r2SCAN meta-GGA predicts that Cs2EuP4O12 [I-4] has a Bader partial charge averaged over Cs sites of 0.90 e, a Bader partial charge averaged over Eu sites of 1.73 e, a Bader partial charge averaged over P sites of 3.85 e and a Bader partial charge averaged over O sites of -1.58 e.
r2SCAN meta-GGA gives Ti3V3Sn2 [R32] a Bader partial charge averaged over Ti sites of 0.85 e, a Bader partial charge averaged over V sites of 0.16 e and a Bader partial charge averaged over Sn sites of -1.51 e.
r2SCAN meta-GGA predicts that Tl3MgCd2F9 [P-3m1] has a Bader partial charge averaged over Tl sites of 0.88 e, a Bader partial charge averaged over Mg sites of 1.80 e, a Bader partial charge averaged over Cd sites of 1.49 e and a Bader partial charge averaged over F sites of -0.83 e.
r2SCAN+rVV10 gives Cs2BeSnSe4 [Fddd] a Bader partial charge averaged over Cs sites of 0.82 e, a Bader partial charge averaged over Be sites of 1.63 e, a Bader partial charge averaged over Sn sites of 1.25 e and a Bader partial charge averaged over Se sites of -1.13 e.
r2SCAN+rVV10 predicts that C8H14ClN3O4S [P21] has a Bader partial charge averaged over C sites of 0.67 e, a Bader partial charge averaged over H sites of 0.30 e, a Bader partial charge averaged over O sites of -1.20 e, a Bader partial charge averaged over N sites of -1.33 e, a Bader partial charge averaged over S sites of 0.01 e and a Bader partial charge averaged over Cl sites of -0.76 e.
r2SCAN meta-GGA predicts that Sc3CrC4 [Immm] has a Bader partial charge averaged over Sc sites of 1.65 e, a Bader partial charge averaged over Cr sites of 0.62 e and a Bader partial charge averaged over C sites of -1.39 e.
r2SCAN meta-GGA predicts that Rb4LiCd3F12 [Im-3m] has a Bader partial charge averaged over Rb sites of 0.91 e, a Bader partial charge averaged over Li sites of 0.93 e, a Bader partial charge averaged over Cd sites of 1.54 e and a Bader partial charge averaged over F sites of -0.77 e.
r2SCAN+U gives Sr3InCrO6 [R-3c] a Bader partial charge averaged over Sr sites of 1.59 e, a Bader partial charge averaged over In sites of 1.80 e, a Bader partial charge averaged over Cr sites of 1.78 e and a Bader partial charge averaged over O sites of -1.39 e.
r2SCAN meta-GGA gives HfPdAs [I4/mmm] a Bader partial charge averaged over Hf sites of 1.67 e, a Bader partial charge averaged over Pd sites of -0.40 e and a Bader partial charge averaged over As sites of -1.26 e.
r2SCAN meta-GGA predicts that Sc4Mg3Ni [P4/mmm] has a Bader partial charge averaged over Sc sites of 1.00 e, a Bader partial charge averaged over Mg sites of -0.52 e and a Bader partial charge averaged over Ni sites of -2.44 e.
r2SCAN+rVV10 gives C18H15NO6 [P-1] a Bader partial charge averaged over C sites of 0.24 e, a Bader partial charge averaged over H sites of 0.07 e, a Bader partial charge averaged over O sites of -0.96 e and a Bader partial charge averaged over N sites of 0.38 e.
r2SCAN meta-GGA gives ordered LaIr2Sn0.5Ge1.5 [P-4m2] a Bader partial charge averaged over La sites of 1.64 e, a Bader partial charge averaged over Ir sites of -1.14 e, a Bader partial charge averaged over Sn sites of 0.60 e and a Bader partial charge averaged over Ge sites of 0.23 e.